Calculated properties

1. ordered TiTaSe0.25S0.75 (space group No. 107): LDA (remark: doubtful: it includes the strain energy of another functional's geometry) alloy formation enthalpy from the P4/nmm parent compounds TiTaSe and TiTaS 4.021 meV atom⁻¹